DFT results

formula & space group & functional & hole mass (along a) [m_e] & hole mass (along b) [m_e] & hole mass (along c) [m_e] \\
\hline
monoclinic ordered Ba0.5Sr0.5O2 & #12 & r2SCAN & 1.3 & 5.7 & 33 \\